Simulation summary

the aqueous reaction with reactants CH₃C(O)OOH and GeH(GeH₃)(SiH₃)₂ and products CH₃COOH and GeH(GeH₃)(SiH₃)(OSiH₃) (un-ionized molecules at 1 M in pure water, without explicit solvation) was studied in LC-ωPBE-D3(BJ)/SMD//B3LYP-D4 (remark: checked against only a few measurements), where its reaction free energy at 25 °C equals -409.9 kJ mol⁻¹.

a single silicon atom adsorbed on the Ru/Si-terminated (211) face of RuSi in the CsCl structure (ideal bulk termination) was studied in r2SCAN + transition-state theory with r2SCAN vibrations (remark: this method missed its lab check on pure metals' adatoms; this ideal face wouldn't be stable in equilibrium), where its log₁₀(D∥ / cm² s⁻¹) of the defect at 300 °C, parallel to [011̄] equals -13.9.

Within ωB97M-V//ωB97X-D3(BJ), Fe(CO)₃(NH₃) → Fe(CO)₃ + NH₃ (gas phase) (remark: not checked against measurements) is found to have a bond dissociation energy D_0 of 1.20 eV.

Within r2SCAN, an O vacancy near the interface of amorphous HfO2 on amorphous In2O3 (5.5 Å into the amorphous HfO2 from interface 2, total charge 0, reaction: the O vacancy + H2 → 2 H on its cations) (remark: one path at one site in one model; may include a change elsewhere in the stack; only H's modes are counted; not checked against measurements) is found to have a ZPE correction to the forward barrier (H) of -0.193 eV, a ZPE(TS) − ZPE(initial state), D isotope of -0.136 eV, a change in reverse barrier height due to zero-point energy, H case of -0.164 eV, a zero-point energy correction to the reverse barrier for deuterium of -0.116 eV, a ΔE_ZPE (reaction, H) of -0.029 eV and a ΔE_ZPE (reaction, D) of -0.020 eV.

a vacuum-separated HfO₂ (011) slab containing 8 cation planes and constructed from the non-centrosymmetric orthorhombic structure (space group Pca2_1) (spontaneous polarization along c, positive termination takes up 1 NH₂⁻ and negative termination 1 H⁺, both per 37 Å²) was studied in one-shot HSE06 on r2SCAN+rVV10 orbitals and geometries (remark: not checked against measurements; sensitive to the arrangement of H; the k-mesh can miss a band edge), where its electron affinity of the P+ face measured from the bulk EC equals 1.64 eV and its E_vac − E_CBM(bulk) at the negative polar face equals 0.68 eV.

TiF₂ adsorbed on the (110) facet of Al₃Ti with Al as the terminating layer was studied in rev-vdW-DF2 (remark: this method missed its lab check), where its formation energy referenced to solid Ti and gas-phase HF and H₂ equals -3.75 eV.

Within HSE06 (partly with r2SCAN force constants) + T-matrix and Boltzmann transport, an interstitial titanium atom in diamond cubic silicon (defect density 1e20 cm-3, +1 charge state, 3 unpaired spins, electron-phonon scattering not included) (remark: the same calculation in r2SCAN missed its lab check on dopants that give free carriers; leaves out scattering by the defect's spin or reorientation) is found to have a lattice thermal conductivity reduction at 300 K of 41 % and an added lattice thermal resistivity Δ(1/κL) at 300 K of 4.0 m K/kW.

interstitial O in amorphous In2O3 (at a site where it rests at charge 0 as a peroxide ion, with O bonded to In at 2.13 Å, In at 2.32 Å, and O bonded to In at 2.18 Å, In at 2.20 Å, In at 2.47 Å) was studied in r2SCAN (remark: a learned potential made the glass; not checked against measurements, and a related check on crystals missed; a single hole may be bound too weakly; one site in one model; the holes would rather be in the valence band), where its (1−/0) CTL below the CBM equals 1.07 eV and its (1−/0) CTL above the VBM equals -0.08 eV.

B on Sr's site in cubic SrTiO3 (Pm-3m) was studied in HSE06 + a hydrogenic model with r2SCAN's band mass (remark: the host's gap is unsure; this method missed its lab check), where its (0/1+) CTL above the VBM equals 3.33 eV and its (0/1+) CTL below the CBM equals 0.00 eV.

Within r2SCAN on HSE06 geometries, a vacancy of O next to a vacancy of O in α-quartz SiO2 (P3221) (charge -1, spin 1/2, about C2 symmetry, nucleus: O with 2 Si at 1.59 to 1.66 Å, 3.27 Å from the atom with the most spin, mean of 2 alike) is found to have a ¹⁷O quadrupolar coupling constant CQ of -5.30 MHz and a Voronoi spin population of the atom of 0.008 electrons.

Within PBEsol + dilute-defect thermodynamics, Al on W's site in Al5W (P6322) (remark: not checked against measurements) is found to have an apparent defect formation energy at 300 °C, stoichiometric composition of 1.48 eV, an effective formation energy at 300 °C with 0.2 at.% excess Al of 0.00 eV and an effective formation energy at 300 °C with 0.2 at.% excess W of 3.02 eV.

A Zn atom (bonded to 4 O; to 5 O without the defect; 2.53 Å from the defect) at an O vacancy (charge 0; the missing O was bonded to 2 Ga and 2 Zn; nearest metals Ga at 1.5 Å, Ga at 1.7 Å, Zn at 2.5 Å, Zn at 2.6 Å and Ga at 3.3 Å) in amorphous Ga-Zn oxide (Ga:Zn = 5:1) was studied in r2SCAN (remark: not checked against measurements; a learned potential made the glass; with the core hole its sign may differ), where its Zn 1s XPS binding energy shift (initial-state approximation) referenced to the mean of all Zn sites in the defect-free film equals 0.39 eV and its initial-state ΔBE(Zn 1s) vs. the same atom without the defect equals 0.36 eV.

β-Ga₂O₃:Nb (C2/m) with [Nb] = 1.6×10²¹ cm⁻³ (4.17% of the Ga sites) (ordered array of neutral impurities, 6 nearest-neighbor O, pure host's r2SCAN lattice, local symmetry Cs, spin-orbit coupling neglected) was studied in TASK on r2SCAN geometries (remark: not checked against measurements; dopant states pin the Fermi level, so the carrier count is an estimate), where its ΔE_VBM (doped minus undoped, host cores aligned) equals -0.044 eV, its spectral weight retained by the valence band edge equals 98 %, its proportion of the VBM wavefunction residing on Nb equals 0.1 %, its minority-spin VBM minus majority-spin VBM equals 0.001 eV, its CBM energy of the doped crystal relative to the pristine CBM, after alignment at the host cores equals 0.112 eV and its unfolded weight at the conduction band edge Ec equals 91 %.

Within r2SCAN-D4//ωB97X-D3(BJ), gaseous IrMeF2 (name: difluoro(methyl)iridium) (remark: not checked against measurements) is found to have a VIE of 9.70 eV, an adiabatic ionisation energy of 9.64 eV, a VEA of 1.67 eV, an adiabatic electron affinity Eea of 2.00 eV and an anion VDE of 2.25 eV.

an isolated system of one neutral selenium atom and one neutral thallium atom (lowest-energy state found, μ > 0 for Tl(δ+) polarity) was studied in scalar-relativistic r2SCAN, where its μ at 0.8 Å separation equals -1.49 D, its μ at 0.9 Å separation equals -1.07 D, its μ at 1 Å separation equals -0.91 D, its μ at 1.1 Å separation equals -0.68 D, its μ at 1.2 Å separation equals -0.42 D and its μ at 1.3 Å separation equals -0.17 D.

aqueous-phase H₂O₂ oxidation of the Ge-H bond in GeH₃-H (concerted oxidation with 3 additional explicit waters, etchant concentration 1 mol L⁻¹) was studied in B3LYP-D4/C-PCM (remark: this method missed its lab check; B3LYP-D4 and ωB97M-V disagree, so the saddle may be misplaced; ωB97M-V's barriers for Ge and SiGe are far above those from measured etch rates), where its ΔG(lower → upper point) at T = 25 °C using the barrier-determining pair from ωB97M-V equals 120.4 kJ mol⁻¹.

gaseous Ti(NEtMe)2⁻ (doublet, anion of: bis(ethylmethylamido)titanium) was studied in ωB97M-V//ωB97X-D3(BJ) (remark: spin-contaminated), where its quartet-state electronic energy with respect to the doublet state equals 0.32 eV.

Within ωB97X-D3(BJ), the reaction of NbCl₅ with HI to form NbCl₄I and HCl in the gas phase is found to have an entropy of activation at 298 K with respect to the free reactants (singlet channel, 1 bar standard state) of -141.8 J/(mol K) and a zero-point energy of the singlet transition state relative to the separated reactants of -2.6 kJ mol⁻¹.

Within RPBE//rev-vdW-DF2, SiHI₂_ad → SiI₂_ad + H_ad on IrSi (011) (Si-terminated, axes b < a < c) is found to have a forward activation barrier from the adsorbed reactant of 0.47 eV.

substitutional F at the O site in low-density amorphous InGaZnO₄ (ρ = 5.53 g/cm³) (site: O, original bonds: O–Ga 1.81 Å, O–Ga 1.90 Å, O–In 2.14 Å) was studied in DD-PBE0 (remark: a learned potential made the glass; not checked against measurements; one site in one model), where its reaction energy Er for occupying the vacant O site from ½F₂ (charge state going from 0 to +1, electron chemical potential at the CBM, negative if downhill) equals -4.13 eV and its reaction energy Er for occupying the vacant O site from ½F₂ (charge state going from +2 to +1, electron chemical potential at the CBM, negative if downhill) equals -4.70 eV.

Within r2SCAN with half a core hole, an O atom (neighbours Zn at 1.98 Å (which has 4 O), In at 2.06 Å (5 O), Zn at 2.07 Å (4 O), In at 2.17 Å (5 O); 3.47 Å from the defect) at an O vacancy (charge +2; the missing O was bonded to 1 In and 3 Zn; nearest metals Zn at 1.7 Å, In at 2.0 Å, Zn at 2.6 Å, Zn at 3.1 Å and Zn at 3.2 Å) in amorphous indium zinc oxide with an atomic In:Zn ratio of 1:3 (broadening = 1 eV, energy calibrated to expt. ZnO peak) (remark: not checked against measurements; a learned potential made the glass) is found to have an O K-edge σ_abs at peak 1 of 4 of 0.85 Mb, a σ_abs at O K-edge peak 2 of 4 of 1.13 Mb, an O K-edge XANES intensity at the top of peak 3 of 4 (as a cross section) of 0.55 Mb and an O K-edge XAS intensity at the top of peak 4 of 4 (as a cross section) of 0.54 Mb.

Si₂H₆* → SiH₃SiH₂* + H* on the Si-terminated Mo₅Si₃(110) surface was studied in harmonic transition-state theory on optB88-vdW//rev-vdW-DF2 (remark: the same calculation in rev-vdW-DF2 missed its lab check on barriers; it probably has a faster way to split; no saddle, as the path falls straight to the products; a reactant or product has no intact minimum), where its lg(k_rev/s⁻¹) at 300 °C, site-normalised, unit coverages equals 5.3.

Within r2SCAN+rVV10, tetrakis(dimethylamido)hafnium adsorbed on a full inhibitor layer of (dimethylamino)trimethylsilane (bound by SiMe3(NMe2) + H* → SiC3H9* + C2H7N; 2.7 per nm²) on amorphous Al2O3 with 7.2 OH per nm² (1.11 nm² cell) (remark: one patch of a glass that a learned potential made; the slab has a lower form) is found to have a smallest separation between an N atom of the molecule and an H atom of an inhibitor of 2.56 Å, a height of the precursor's Hf relative to the undisturbed layer's topmost non-H atom of 2.2 Å and a q_Bader of the adsorbed molecule of 0.01 e.

a Si dangling bond (backed by two Si and one O) with added SH near the interface of HfO2 on Si(001) (0.5 Å deep in Si, interface 1, top HfO₂/Si(001) interface) was studied in r2SCAN (remark: one site in one model; the site was built around H, so may be tight; a lower structure may be missing; the passivant also bonds to other atoms; not checked against measurements), where its BE relative to a free SH radical (positive = bound), charge state 0 initial and final equals 3.05 eV, its binding energy (positive if bound) relative to a free SH radical (Fermi level at the VBM of Si) equals 3.05 eV, its binding energy (positive if bound) relative to a free SH radical (Fermi level at mid-gap of Si) equals 3.05 eV and its binding energy (positive if bound) relative to a free SH radical (Fermi level at the CBM of Si) equals 3.05 eV.